DFT results

DFT (r2SCAN) predicts that YPtP (P-6m2) has a bulk modulus of 137 GPa.

DFT (r2SCAN) predicts that ordered In0.75Ga0.25P (I-42m) has a volume of 24 Å³/atom.